Calculations on the complex formed by the Ga vacancy and As-site Si in ZB gallium monoarsenide (charge -1, spin 1/2, about Cs symmetry, nucleus: Ga with 4 As at 2.45 to 2.47 Å, 2.46 Å from the atom with the most spin) with r2SCAN on HSE06 geometries (remark: this charge is never the stable one; the isotropic part lacks core polarization; in a test radical the isotropic part was over 25% off the all-electron value) yield an isotropic hf interaction constant a of ⁶⁹Ga of -34.3 MHz and a ⁶⁹Ga anisotropic hyperfine parameter b (A∥ = a + 2b) of 2.45 MHz. With HSE, we obtain for the complex formed by a F interstitial and Ga-site Mn in wurtzite gallium mononitride (P63mc) (charge +2, spin 1/2, about Cs symmetry, nucleus: Ga with 4 N at 1.93 to 2.00 Å, 3.21 Å from the atom with the most spin, mean of 2 alike) (remark: may be spin-contaminated; the isotropic part lacks core polarization) an isotropic hf interaction constant a of ⁶⁹Ga of 36.1 MHz and a ⁶⁹Ga anisotropic hyperfine parameter b (A∥ = a + 2b) of 1.75 MHz.